Calculated properties

Sr2Ag4ZnSn3 in P-4m2, No. 115
functional: vdW-DF3-opt2
N(E) within ~0.4 eV of E_F: 0.458 states/eV per atom

Li4CaSb2 in R-3m
functional: HSE06
theoretical largest energy gap near the Fermi level: 1.212 eV
theoretical energy gap between occupied and unoccupied states: 1.212 eV

SrCuAs in P-6m2, No. 187, (11-20) slab, d_slab = 6.2 Å
functional: r2SCAN
γ_surf: 0.97 J/m²

Rb2PdF3Cl in Amm2, No. 38
functional: PBEsol
heat of formation: -1.98 eV per atom

Cu4MoWSe8 in I-4m2, No. 119
functional: rev-vdW-DF2
m_e*: 0.98 mₑ

Sr5Ta2Sb2O15 in P3m1, No. 156
functional: HSE06
cell volume per atom: 13.3 Å³/atom

Sn2SSe2Te in Imm2, No. 44
functional: MACE-MPA-0 (machine-learned potential)
lowest zone-center optical phonon frequency (negative if imaginary): 41.18 cm⁻¹

Sc3AsS2 in P-3m1, (10-10) surface, 9.6 Å film
functional: PBEsol
work function Φ: 3.61 eV